Calculations on Li₃H₂ [#194] with rev-vdW-DF2 yield a density of 0.75 g/cm³, an energy above competing phases of 60 meV/atom and a states at Fermi level of 0.15 per eV per atom.

With r2SCAN+rVV10, we obtain for Al₃Cu₂ [#164] a density of 4.79 g/cm³, an energy above competing phases of 28 meV/atom, a cohesive energy of 4.08 eV/atom and a states at Fermi level of 0.19 per eV per atom.